FeF3 (space group P222_1, no. 17); r²SCAN+U; formation energy -2.51 eV/atom [lab value: FeF3 (R-3c): formation enthalpy = -1020 kJ/mol]